Formula & Space group & Theory & Remark & ω$_{max}$(Γ) [cm^-1] \\
\hline
cubic NiGaP & No. 216 & LDA & without LO-TO splitting & 239 \\
rhombohedral Hf$_3$Mg$_2$ & No. 166 & PBEsol & without LO-TO splitting & 303 \\